Computed values

a-InGaZnO$_4$ at a low density of 5.53 g/cm³, In atom (with a share of the trapped electrons; neighbours O at 2.16, 2.23, 2.28 and 2.42 Å; nearest metal In at 2.86 Å; 3.99 Å from the defect) at interstitial H (charge -1; as a hydroxyl; nearest metals Zn at 2.5 Å, Zn at 2.5 Å, In at 2.6 Å, Ga at 2.7 Å and Ga at 2.9 Å) by LAK on r²SCAN geometries (remark: such values missed their lab check, which had only other elements; a learned potential made the glass; metals trap two of the electrons, and in HSE06 such forms are almost never as stable as charge +1; the sign means little, as η is near 1) → quadrupole coupling constant C_Q of ¹¹⁵In -240 MHz, EFG asymmetry parameter η 0.98